Simulation summary

Q: What does HSE06 give for Ta2O3F4 (Cmcm)?
A: The electronic permittivity is 2.93, the lowest optical vibration at Γ is 42 cm⁻¹ and the highest vibration at Γ, with the longitudinal shift is 1053 cm⁻¹.

Task: estimate the r2SCAN result for Ho<sub>9</sub>Ti<sub>6</sub>TaO<sub>28</sub> (P1, No. 1).
Answer: electronic permittivity 4.90, lowest optical vibration at Γ 39 cm⁻¹, highest vibration at Γ, with the longitudinal shift 859 cm⁻¹ and mean frequency of the polar vibrations 96 cm⁻¹

Task: estimate the r2SCAN result for LaAg(IO3)4 (Cc).
Answer: electronic permittivity 3.93

Task: estimate the r2SCAN result for CsBa<sub>2</sub>GeS<sub>4</sub>Cl (P2<sub>1</sub>/c, No. 14).
Answer: electronic permittivity 4.16

Task: estimate the r2SCAN result for LiCuCN<sub>2</sub> (Cmme, No. 67).
Answer: electronic permittivity 3.91, lowest optical vibration at Γ 26 cm⁻¹ and highest vibration at Γ, with the longitudinal shift 2235 cm⁻¹

Task: estimate the r2SCAN result for RbCdHfF<sub>7</sub> (Cmcm, No. 63).
Answer: electronic permittivity 2.22, lowest optical vibration at Γ -41 cm⁻¹ and highest vibration at Γ, with the longitudinal shift 599 cm⁻¹

Task: estimate the r2SCAN result for diphosphorus trisulfide (C2, No. 5).
Answer: electronic permittivity 5.72

Q: What does r2SCAN give for CaZnGeO<sub>4</sub> (I-4, No. 82)?
A: The electronic permittivity is 3.30, the lowest optical vibration at Γ is 150 cm⁻¹, the highest vibration at Γ, with the longitudinal shift is 808 cm⁻¹ and the mean frequency of the polar vibrations is 179 cm⁻¹.

As measured, Ga2O3 (C2/m) has an electronic permittivity of 3.7 (from n squared).
Q: What does r2SCAN give for gallium(III) oxide (Cc, No. 9)?
A: The electronic permittivity is 3.87, the lowest optical vibration at Γ is 67 cm⁻¹, the highest vibration at Γ, with the longitudinal shift is 781 cm⁻¹ and the mean frequency of the polar vibrations is 206 cm⁻¹.

Q: What does HSE06 give for CsCl2F7 (C2/m)?
A: The electronic permittivity is 1.99, the lowest optical vibration at Γ is -42 cm⁻¹ and the highest vibration at Γ, with the longitudinal shift is 721 cm⁻¹.

Q: What does r2SCAN give for K2NiF4-type rubidium tetrafluorozincate (I4/mmm, No. 139)?
A: The electronic permittivity is 2.22.

Task: estimate the r2SCAN result for MgGaAlSe<sub>4</sub> (I-4, No. 82).
Answer: electronic permittivity 5.47

Q: What does r2SCAN give for AgPbBr<sub>3</sub> (R3c, No. 161)?
A: The electronic permittivity is 4.86.

Task: estimate the r2SCAN result for SrZn2P2 (P-3m1).
Answer: electronic permittivity 9.55

Q: What does r2SCAN give for Nb<sub>2</sub>O<sub>4</sub>(TeO<sub>3</sub>) (C2, No. 5)?
A: The electronic permittivity is 5.24.

Q: What does HSE06 give for Na2TiO3 (C2/m)?
A: The electronic permittivity is 3.64, the lowest optical vibration at Γ is -52 cm⁻¹ and the highest vibration at Γ, with the longitudinal shift is 705 cm⁻¹.

Task: estimate the r2SCAN result for RbTaOCl<sub>4</sub> (C2, No. 5).
Answer: electronic permittivity 3.37

Q: What does r2SCAN give for CdIBr (P3m1)?
A: The electronic permittivity is 4.30.

Task: estimate the r2SCAN result for KBaP (P-62m, No. 189).
Answer: electronic permittivity 6.97

Task: estimate the r2SCAN result for HgMo<sub>3</sub>Se<sub>6</sub> (P-6m2, No. 187).
Answer: electronic permittivity 13.52

Task: estimate the r2SCAN result for monoclinic IrNbO2Cl4 (C2/m, No. 12).
Answer: electronic permittivity 5.79

Task: estimate the HSE06 result for SrBiO<sub>2</sub>Cl (Cmcm, No. 63).
Answer: electronic permittivity 3.71, lowest optical vibration at Γ 68 cm⁻¹ and highest vibration at Γ, with the longitudinal shift 610 cm⁻¹

Q: What does r2SCAN give for Ba2ZrS4 (I4/mmm)?
A: The electronic permittivity is 6.43.

Task: estimate the r2SCAN result for Ba<sub>3</sub>Nd<sub>2</sub>Y<sub>2</sub>O<sub>9</sub> (R32, No. 155).
Answer: electronic permittivity 3.96, lowest optical vibration at Γ 27 cm⁻¹, highest vibration at Γ, with the longitudinal shift 636 cm⁻¹ and mean frequency of the polar vibrations 38 cm⁻¹